{"formula": "reaction TaH3Cp2* → TaH3(Cp)* + (Cp)* on Si-terminated TaSi2(10-12)", "xc": "rev-vdW-DF2", "remark": "it probably has a faster way to split; DFT didn't follow the whole path", "Ta–C distance in the transition state, breaking bond [Å]": 2.83, "imaginary frequency of the transition state (magnitude, rigid slab) [cm⁻¹]": 40, "Bader charge on the adsorbate in the transition state (net) [e]": -0.70, "zero-point vibrational energy correction to the forward reaction barrier [eV]": -0.06}
{"formula": "reaction TaCpN* → TaN* + (Cp)* on N-terminated ε-TaN(10-11)", "xc": "rev-vdW-DF2", "Ta–C distance in the transition state, breaking bond [Å]": 3.17, "imaginary frequency of the transition state (magnitude, rigid slab) [cm⁻¹]": 65, "Bader charge on the adsorbate in the transition state (net) [e]": -1.24, "zero-point vibrational energy correction to the forward reaction barrier [eV]": -0.08}
{"formula": "the reaction Ta(C2H5)F4* → TaF4* + C2H5* on Al-terminated Al3Ta(110)", "xc": "rev-vdW-DF2", "remark": "the saddle has no imaginary mode on a rigid slab; the saddle is mainly another motion than the bond's breaking", "Ta–C distance in the transition state, breaking bond [Å]": 3.50, "Bader charge on the adsorbate in the transition state (net) [e]": -2.11, "zero-point vibrational energy correction to the forward reaction barrier [eV]": -0.02}